Within LAK on r2SCAN geometries, an In atom (bonded to 4 O; to 5 O without the defect; 2.48 Å from the defect) at an O vacancy (charge +2; the missing O was bonded to 2 In, 1 Ga and 1 Zn; nearest metals In at 2.4 Å, In at 2.5 Å, Zn at 2.5 Å, Ga at 2.9 Å and Ga at 3.4 Å) in amorphous InGaZnO4 (cooled at 3 K/ps) (remark: such values missed their lab check, which had only other elements; a learned potential made the glass) is found to have a ¹¹⁵In C_Q of 312 MHz.